Simulation summary

formula; symmetry; method; remark; effective mass of electrons [mₑ]
Ga2Si2O7; C2/m, No. 12; r²SCAN; -; 0.40
InYSi2O7; C2, No. 5; LDA; -; 0.47
SrBaB2S5; P1, No. 1; PBEsol; doubtful; 1.48
CsK2Au3; P4/mmm; r²SCAN; doubtful: the gap is so narrow that the bands may be inverted; 0.26
Zn2CdMgS3Se; Cm, No. 8; r²SCAN; -; 0.19
Al2GaScN4; Pm, No. 6; LDA; -; 0.29
HfSe2BrCl; P1, No. 1; LDA; doubtful; 0.99
GaInBP3; P63mc, No. 186; GAM; doubtful: the gap is so narrow that the bands may be inverted; 0.25
BeZn4S5; I-4m2; PBEsol; -; 0.21
CsRhSe2; P-3m1; r²SCAN; -; 0.41
PbCaSr2Te4; P2/m, No. 10; LAK; doubtful; 0.41
PbCs2Cl5Br; I4mm, No. 107; r²SCAN; -; 0.49
TiHfSi4C6; Cm, No. 8; PBEsol; -; 0.35
BiZn2ScO6; R3, No. 146; r²SCAN+D3(BJ)-ATM; -; 0.36
GaKAsH; P3m1, No. 156; r²SCAN; -; 0.10
Zn6Se2TeS3; P1, No. 1; PBEsol; -; 0.13